Task: estimate the ωB97M-V/SMD//B3LYP-D4 with no outer waters result for aqueous [Cr(NH2OH)(OH)(H2O)4]²⁺ (octahedral, quartet, ligand bound by 1 O on N, protonated at amine N; ligand, in any protonation state: hydroxylamine).
Answer: IAO-derived charge on the chromium atom 1.54 e, IAO charge on the NH2OH ligand 0.27 e, ⟨q_IAO⟩ of the H₂O ligands 0.18 e, net charge of the coordinated OH group in the intrinsic atomic orbital basis -0.52 e, IAO charge on the most positive H 0.446 e and net spin population (α − β) on Cr 2.91